First-principles data

formula & symmetry & functional & wavenumber of the lowest-lying optical phonon at the Brillouin zone centre (negative if imaginary) [1/cm] & average ε$_∞$ & direction-averaged n(0) & optical birefringence (extraordinary minus ordinary) \\
\hline
CaCdOS & P6$_3$mc & r2SCAN+D4 & 48.76 & 4.595 & 2.144 & -0.045 \\